First-principles data

An S atom (bonded to H and C, and to 2 W of the surface) of intact adsorbed PhSH on bare (110)-oriented tungsten surface (adsorbed at an areal density of 0.88/nm²) was studied in RPBE ΔSCF on r2SCAN+rVV10 geometries (remark: not checked against measurements; at best metastable, as a reacted form is lower), where its core-level S 2p3/2 binding-energy shift (relative to S bonded to H and C in gaseous PhSH, after adding the adsorbate-free surface's work function) equals -0.49 eV. SiC (space group No. 186) (4H polytype, under negative hydrostatic pressure) was studied in DFT (r2SCAN), where its shortest Si-C distance (among the unstrained crystal's neighbours, at the highest stress) equals 2.18 Å and its longest Si-C distance (among the unstrained crystal's neighbours, at the highest stress) equals 2.24 Å.